* Cr0.375Mo0.625Te2 (P6_3/mmc), random alloy: r2SCAN+rVV10 mean nearest neighbour distances (Mo–Te) 2.73 Å, mean nearest neighbour distances (Cr–Te) 2.69 Å
* ZnGeAs0.5P1.5 (I-42d), random alloy: r²SCAN mean nearest neighbour distances (Zn–As) 2.44 Å, mean nearest neighbour distances (Zn–P) 2.36 Å, mean nearest neighbour distances (Ge–As) 2.42 Å, mean nearest neighbour distances (Ge–P) 2.34 Å
* BaBi0.25Zr0.75O3 (Pm-3m), random alloy: r²SCAN mean nearest neighbour distances (Zr–O) 2.11 Å, mean nearest neighbour distances (Bi–O) 2.20 Å
* Cu2Hg0.75Mn0.25SnS4 (I-42m), random alloy: r²SCAN mean nearest neighbour distances (Hg–S) 2.56 Å, mean nearest neighbour distances (Mn–S) 2.43 Å
* GdSc0.875Al0.125O3 (Pnma), random alloy: r²SCAN mean nearest neighbour distances (Al–O) 1.97 Å, mean nearest neighbour distances (Sc–O) 2.10 Å
* Sn0.25Mo0.75Ni3 (Pmmn), random alloy: r²SCAN mean nearest neighbour distances (Mo–Ni) 2.54 Å, mean nearest neighbour distances (Sn–Ni) 2.61 Å
* Mn0.25Pb0.75S (Fm-3m), random alloy: r2SCAN+rVV10 mean nearest neighbour distances (Pb–S) 2.96 Å, mean nearest neighbour distances (Mn–S) 2.71 Å
* LaPd1.5Cu0.5Si2 (I4/mmm), random alloy: r²SCAN mean nearest neighbour distances (Cu–Si) 2.46 Å, mean nearest neighbour distances (Pd–Si) 2.49 Å